DFT results

1. MgZn3Se4 (space group P-43m), In on Zn's site, an ordered alloy: DD-RSH-CAM nearest-neighbour distance dNN of In (neighbour: Se), charge +1 2.57 Å, off-center distance of the In dopant, charge state +1 0.01 Å, nearest-neighbour distance dNN of In (neighbour: Se), charge -1 2.81 Å, off-center distance of the In dopant, charge state -1 0.84 Å
2. B1 lead selenide, substitutional indium on the lead site (In_Pb): hybrid DFT (HSE06) nearest-neighbour distance dNN of In (neighbour: Se), charge +1 2.76 Å, off-center distance of the In dopant, charge state +1 0.02 Å